{"compound": "Sr₂Cu₂SSeF₂", "space_group": "P4mm, #99", "system": "neutral Cu_Se, periodic cell with 32 atoms", "method": "r2SCAN+D3(BJ)", "remark": "doubtful", "net spin magnetization integrated over the cell [μB]": 1}
{"compound": "HfTi3N", "space_group": "Pmn21", "method": "HSE06", "N(E) within ~0.4 eV of EF [states/eV per atom]": 0.429}
{"compound": "thortveitite (scandium disilicate)", "space_group": "C2/m, #12", "system": "Bi_Si, 1/8 substitution", "method": "PBEsol", "substitution energy E_sub [eV]": 8.07}
{"compound": "Pt2Cu5Zn", "space_group": "Pbam", "system": "neutral Zn-on-Pt antisite, 32-atom cell", "method": "r2SCAN+SOC", "N(E) within ~0.4 eV of EF [states/eV per atom]": 0.239}